Formula, Symmetry, System, Method, Remark, Result
stannite-type CuInS₄Zn₂, -, uniaxial strain ε = +2.4% along [110], DFT (r2SCAN), without LO-TO splitting, highest Γ-point phonon frequency 332 cm⁻¹
Cu3Ti, Fm-3m, -, r2SCAN-L, -, average volume per atom 13 A^3/atom
Mg2Zn2Se3Te, Cm, -, HSEsol, -, average volume per atom 26 A^3/atom
C₄Si₃Ti, P4̄m2, -, DFT (LDA), -, hole effective mass mh* harmonically averaged over directions 0.662 m_e
TiSi2C3, P3m1, on the lattice of TaSi2C3, PET-OMat-S (machine-learned potential), without LO-TO splitting, highest Γ-point phonon frequency 760 cm⁻¹
AgAsSc₂Se₂, I4̄m2, uniaxial strain ε = +3% along [100], optB88-vdW, -, E_strain 1.776 meV per atom; uniaxial stress (tension positive) 0.669 GPa
Al₃GaGe₄Pt₄, P4̄3m, -, hybrid DFT (HSE06), -, incompressibility 139 GPa
In3AlP3Bi, R3m, -, DFT-PBEsol, without LO-TO splitting, highest Γ-point phonon frequency 369 cm⁻¹